When N absorbed interstitially just under the (10-11) surface of Ru (N coverage 4.5 atoms/nm² (3 per cell), most weakly bound atom at its most stable site 2.15–4.3 Å below the surface, the rest staying adsorbed) is calculated with RPBE on rescaled rev-vdW-DF2 geometries (remark: the same calculation in rev-vdW-DF2 missed its lab check on pure metals), the relative energy vs. surface N is 2.54 eV.